First-principles data

Formula; Symmetry; Case; Functional; E_vac − EF [eV]; observed
Ag3Sb; Pmmn; (001) surface; r2SCAN meta-GGA; 4.50; -
PtFe2 (112) surface; No. 141; -; r2SCAN meta-GGA; 4.37; -
ordered Ba0.5Sr0.5CuO2 (101) surface; No. 123; -; r2SCAN meta-GGA; 3.39; -
Ga8Ni3Y3 (123) surface; No. 71; spin-paired calculation; DFT (PBEsol); 4.09; -
Mn3N (10-10) surface; No. 182; -; r2SCAN+rVV10; 3.48; -
Al3FeSc4 (104) surface; No. 123; -; r2SCAN meta-GGA; 3.79; -
Mo5B6 (111) surface; No. 65; -; r2SCAN meta-GGA; 4.76; -
ε1-Cu3Ge (011) surface; No. 59; -; r2SCAN meta-GGA; 4.56; Cu3Ge (ε1 (orthorhombic), Pmmn): work function = 4.47 eV (film, epitaxial on c-plane sapphire, twinned, average over surface, KPFM)